monoclinic Ni4MnSi (C2/m, No. 12) was studied in r²SCAN, where its elastic constant (C46) equals -6.1 GPa.
monoclinic Nb2Te3 (P21/m, No. 11) was studied in r²SCAN, where its elastic constant (C44) equals 46.5 GPa, its elastic constant (C55) equals 33.0 GPa, its elastic constant (C66) equals 26.8 GPa, its elastic constant (C15) equals 29.8 GPa, its elastic constant (C25) equals 8.5 GPa and its elastic constant (C35) equals 17.0 GPa.
orthorhombic Zn4ZrMg2 (Immm, No. 71) was studied in r²SCAN, where its elastic constant (C11) equals 95.5 GPa, its elastic constant (C12) equals 44.9 GPa, its elastic constant (C13) equals 62.2 GPa, its elastic constant (C22) equals 176 GPa, its elastic constant (C23) equals 38.7 GPa and its elastic constant (C33) equals 135 GPa.
orthorhombic In6La5Ca (Cmmm, No. 65) was studied in r²SCAN, where its elastic constant (C44) equals 38.7 GPa, its elastic constant (C55) equals 40.3 GPa and its elastic constant (C66) equals 10.6 GPa.
rhombohedral CuAg3O2 (R-3m, No. 166) was studied in r²SCAN, where its elastic constant (C11) equals 99.6 GPa, its elastic constant (C12) equals 99.6 GPa, its elastic constant (C13) equals 77.2 GPa, its elastic constant (C33) equals 82.4 GPa, its elastic constant (C44) equals 5.8 GPa and its elastic constant (C14) equals -1.4 GPa.
cubic MoNa2O4 (Fd-3m, No. 227) was studied in r²SCAN, where its elastic constant (C11) equals 113 GPa, its elastic constant (C12) equals 33.5 GPa and its elastic constant (C44) equals 29.9 GPa.
Within r²SCAN, rhombohedral Na2SnB2O6 (R-3, No. 148) is found to have an elastic constant (C11) of 229 GPa, an elastic constant (C12) of 52.6 GPa, an elastic constant (C13) of 46.6 GPa, an elastic constant (C33) of 130 GPa, an elastic constant (C44) of 29.0 GPa and an elastic constant (C14) of -13.8 GPa.
Within r2SCAN+rVV10, HI3O8 (P21/c) is found to have an elastic constant (C11) of 65.6 GPa, an elastic constant (C12) of 15.1 GPa, an elastic constant (C13) of 21.9 GPa, an elastic constant (C22) of 57.6 GPa, an elastic constant (C23) of 12.4 GPa and an elastic constant (C33) of 88.6 GPa.